Simulation summary

According to r2SCAN meta-GGA, SrZnGa2Sn (space group Imm2) has an absorption of a small sphere in water (400 to 700 nm) of 11 μm²/μm³ and an absorption of a small sphere in water (700 to 1350 nm) of 4.2 μm²/μm³.
According to r2SCAN+rVV10, 8H-cadmium iodide (space group P3m1) has an electron density of states mass of 1.7 m_e, an effective density of conduction states at 300 K of 5.7e+19 per cm³, a distance to the next conduction band of 0.04 eV, a hole mass of 1.3 m_e, a hole density of states mass of 5.2 m_e and an effective density of valence states at 300 K of 3e+20 per cm³.